Simulation summary

## Al2O3, recoiling Al atom, corundum structure, bonded to 6 O, 190-atom cell at 0 K, kicked along [1 -0.81 -0.19 -0.49], 39° from pointing at a bonded neighbour, on a line that passes 0.7 Å from the Al atom 3.1 Å ahead, one trajectory after a recoil of 56.3 eV
PBEsol on r2SCAN geometries results
remark: not checked against measurements
energy stored in the relaxed damage: 7.32 eV

## AlN (P63mc), N PKA, wurtzite phase, primary knock-on atom with 4 Al nearest neighbors, 192-atom simulation cell, T = 0 K, initial velocity ~3° from antiparallel to the vector to one of them, 68° from the vector to a nearest neighbor and 106° from the c-axis, aimed 1.4 Å wide of the N atom 4.1 Å ahead, one 22.6 eV recoil event
PBEsol on r2SCAN geometries results
remark: not checked against measurements
energy stored in the relaxed damage: 8.95 eV

## Si3N4, recoiling N atom, β-Si3N4 structure, on a threefold axis, bonded to 3 Si, 182-atom cell at 0 K, kicked along [-0.73 0.22 0.51 1], 40° from pointing at a bonded neighbour, on a line that passes 0.4 Å from the Si atom 4.3 Å ahead
r2SCAN molecular dynamics results
remark: not checked against measurements
energy stored in the relaxed damage (after a recoil of 15.7 eV): 6.24 eV
energy stored in the relaxed damage (after a recoil of 17.2 eV): 6.24 eV
energy stored in the relaxed damage (after a recoil of 20.6 eV): 6.24 eV
energy stored in the relaxed damage (after a recoil of 24.8 eV): 6.24 eV
energy stored in the relaxed damage (after a recoil of 32.6 eV): 8.39 eV
energy stored in the relaxed damage (after a recoil of 35.7 eV): 10.55 eV

## MgO (Fm-3m), O PKA, one simulation of a primary knock-on atom with 6 bonds to magnesium, 0 K cell of 184 atoms, launched with 74 eV roughly 3° off [211] and 33° from head-on toward a bonded neighbor, launch line passing 1.1 Å from the magnesium atom 1.8 Å ahead
PBEsol on r2SCAN geometries results
remark: not checked against measurements
energy stored in the relaxed damage: 9.32 eV

## SiGe (F-43m), Si PKA, one simulation of a primary knock-on atom with 4 bonds to germanium, 0 K cell of 144 atoms, launched with 9.95 eV roughly 3° off [-1-1-1] and 68° from head-on toward a bonded neighbor, launch line passing 2.1 Å from the germanium atom 4.1 Å ahead
RPBE on r2SCAN geometries results
remark: not checked against measurements
energy stored in the relaxed damage: 5.64 eV